At the r2SCAN with HSE06 band edges level, La on Ba's site in Ba4AgAuO6 in Cmcm (site 8g at 0.15 0.93 0.25) shows a no. of unpaired e⁻ (charge +1) of 0.00, a no. of unpaired e⁻ (charge 0) of 1 and a no. of unpaired e⁻ (charge -1) of 0.00.
At the r2SCAN level, orthorhombic ditungsten carbide(001) surface (terminated by half a layer of C, with W beneath) shows a mean in-plane tensile surface stress of 2.9 N/m.